First-principles data

cyclo[C(CH2CH3)CH2CH2CH2CH2]* → cyclo[C(CH2CH3)CH2CH2CH2CH]* + H* on Ru/Si-terminated CsCl-type RuSi(110); optB88-vdW//rev-vdW-DF2 (remark: not checked against measurements); reaction energy (each species adsorbed separately) 0.08 eV